First-principles data

AlAs/InₓAl₁₋ₓAs (x = 0.125) interface, strained to GaAs (001) / HSE06 with spin–orbit coupling / conduction band discontinuity ΔE_c (positive if higher in the second layer): 0.0368 eV / valence band discontinuity ΔE_v (positive if higher in the first layer): -0.139 eV / calculated E_g(first layer): 1.97 eV / calculated E_g(second layer): 1.87 eV
film of Cu₂ZnGeSe₄(001) on MgS(100) / r²SCAN+rVV10 with HSE06 band edges / valence band discontinuity ΔE_v (positive if higher in the film): 1.42 eV / conduction band discontinuity ΔE_c (positive if higher in the film): -1.62 eV
Li(100)/Ir(100) junction / r²SCAN+rVV10 / work of separation: 3.96 J/m2 / shortest film–substrate distance: 2.64 Å / work function difference (film minus the substrate): -2.62 eV
Ni₃Se₂(101̄1)/Ni₃S₂(101̄1) junction, coincidence cell 2 / r²SCAN+rVV10 / work of separation: 0.928 J/m2 / shortest film–substrate distance: 2.15 Å / work function difference (film minus the substrate): -0.0144 eV